Simulation summary

HfSnSiGeO8 in #8; DFT (r2SCAN) (remark: doubtful: it includes the strain energy of another functional's geometry); excess enthalpy over a mechanical mixture of Cm HfSnGe2O8 and Cm HfSnSi2O8: 4.020 meV atom⁻¹